According to rev-vdW-DF2, AlHI_ad → AlH_ad + I_ad on Al-terminated γ-TiAl (110) has a transition-state Al–I bond length for the bond being broken of 3.22 Å, an imaginary frequency of the transition state (magnitude, rigid slab) of 28 cm⁻¹, a net QTAIM charge on the adsorbate in the transition state of -0.74 e and a ZPE(TS) − ZPE(reactant state) of -0.03 eV.
At the rev-vdW-DF2 level, the reaction Al(CH3O)I* → Al(CH3O)* + I* on Al-terminated Al3Ta(110) (remark: the surface itself rearranges) shows a transition-state Al–I bond length for the bond being broken of 3.72 Å, an imaginary frequency of the transition state (magnitude, rigid slab) of 37 cm⁻¹, a net QTAIM charge on the adsorbate in the transition state of -1.17 e and a ZPE(TS) − ZPE(reactant state) of -0.01 eV.
At the rev-vdW-DF2 level, the elementary step Al(CH2CHCH2)I* → Al(CH2CHCH2)* + I* at the Al/Rh-terminated (110) surface of RhAl (remark: DFT didn't follow the whole path) shows a transition-state Al–I bond length for the bond being broken of 2.95 Å, an imaginary frequency of the transition state (magnitude, rigid slab) of 24 cm⁻¹, a net QTAIM charge on the adsorbate in the transition state of 0.67 e and a ZPE(TS) − ZPE(reactant state) of -0.02 eV.
According to rev-vdW-DF2, surface decomposition of AlHI2* to AlHI* + I* on the Al termination of Al3Ti(110) has a transition-state Al–I bond length for the bond being broken of 3.52 Å, an imaginary frequency of the transition state (magnitude, rigid slab) of 19 cm⁻¹, a net QTAIM charge on the adsorbate in the transition state of -1.34 e and a ZPE(TS) − ZPE(reactant state) of -0.01 eV.
According to rev-vdW-DF2, the reaction AlH2I* → AlH2* + I* on Al/Co-terminated CoAl(110) (remark: the saddle is mainly another motion than the bond's breaking) has a transition-state Al–I bond length for the bond being broken of 2.54 Å, an imaginary frequency of the transition state (magnitude, rigid slab) of 36 cm⁻¹, a net QTAIM charge on the adsorbate in the transition state of 0.13 e and a ZPE(TS) − ZPE(reactant state) of 0.02 eV.
According to rev-vdW-DF2, the elementary step *Al(acac)I → *Al(acac) + *I on the Al/Sc termination of Al3Sc(111) (acac: acetylacetonate) has a transition-state Al–I bond length for the bond being broken of 3.14 Å, an imaginary frequency of the transition state (magnitude, rigid slab) of 19 cm⁻¹, a net QTAIM charge on the adsorbate in the transition state of -0.73 e and a ZPE(TS) − ZPE(reactant state) of 0.02 eV.